Calculated properties

| formula | symmetry | case | functional | remark | result |
|---|---|---|---|---|---|
| NaCu3O4 | Pmmm | - | DFT (r2SCAN) | the magnetic order is undecided | magnetization M 0.00 μB per atom |
| Ni4BP7 | R3 | - | DFT (LDA) | - | cell volume per atom 12.4 Å³ per atom |
| CaTi6VN8 | Fm-3m | - | DFT (r2SCAN) | - | elastic shear modulus 189 GPa; modulus of elasticity in tension 459 GPa |
| CaNi5 | P6/mmm | - | DFT (r2SCAN) | - | elastic shear modulus 72 GPa; modulus of elasticity in tension 184 GPa |
| Na2ZnB2O5 | P-1 | - | DFT (r2SCAN) | - | density ρ 2.95 g/cc; ΔE vs. competing phases 32 meV/atom; cohesive energy Ec 5.25 eV per atom |
| TaIrAuAl | P4/nmm | - | DFT (r2SCAN) | - | calculated E_gap 0.00 eV |
| Cs2MgSiS4 | P2/c | - | hybrid DFT (HSE06) | - | magnetization M 0.00 μB per atom |
| bismuth scandate | R3c | Na_i center | the study of a defect (r2SCAN, against HSE06's band edges) | - | defect formation energy at mid-gap under the most favorable growth conditions 2.25 eV; Na_i formation energy (EF at midgap, elemental Na reference) 0.51 eV |
| MnZn7In16Sn8Sb31I | P1 | - | r2SCAN+rVV10 | the magnetic order is undecided | magnetization M 0.00 μB per atom |
| spinel zinc indium sulfide(210) surface | - | against: water | r2SCAN+rVV10 | edges about 0.9 eV deeper on a face of like energy | ionization potential (semilocal DFT) 6.50 eV; electron affinity Eea calculated with a semilocal XC functional 4.58 eV |
| Eu6ClF13 | P3 | - | hybrid DFT (HSE06) | - | calculated E_gap 0.00 eV |
| Ni3CuN(211) surface | Pm-3m | - | DFT (r2SCAN) | - | surface energy γ 2.04 J m⁻² |
| thoreaulite (SnTa2O6) | - | - | hybrid DFT (HSE06) | - | calculated E_gap 3.06 eV |
| Mg3Zn5Pt4O16 | P2 | - | derived from HSE06, and from the study of doping limits (r2SCAN, against HSE06's band edges) | - | width of the Fermi-level window between the doping limits 1.47 eV |
| Ba3SnSe3S | R3m | - | r2SCAN+rVV10 | - | calculated E_gap 1.42 eV |
| NbIrPt6B | P4/mcc | - | r2SCAN+rVV10 | - | density ρ 18.36 g/cc; ΔE vs. competing phases 280 meV/atom; cohesive energy Ec 6.55 eV per atom; electronic DOS g(EF) 0.77 per eV per atom |